Within rev-vdW-DF2, the reaction CuCl* + H* → Cu* + HCl* on Al-terminated θ-CuAl2(001) precovered with 19.2 H per nm² (surface cell area 1.46 nm²) (remark: the surface itself rearranges; the layer rearranges into a higher form than its reference, and a lower one may exist) is found to have a Cu-Cl bond length in the transition state (breaking bond) of 3.40 Å, a r(Cl···H) of the newly forming bond in the transition structure of 1.51 Å, a magnitude of the TS imaginary frequency with the slab atoms held fixed of 727 cm-1, a net charge on the adsorbate at the saddle point (Bader partitioning) of -0.75 e and a ZPE difference between transition state and initial state of -0.09 eV.